Formula, System, Functional, Remark, Energy of the initial state relative to the neutral site alone and H2S in the gas [eV]
normal Si-Si bond close to the Si(001)/SiO₂ interface in model 3, "1.6 Å into the Si from interface 1, total charge 0, reaction: Si-Si + H2S → Si-SH + H-Si", hybrid DFT (HSE06), one path at one site in one model; an end point may not be fully relaxed; not checked against measurements, 1.03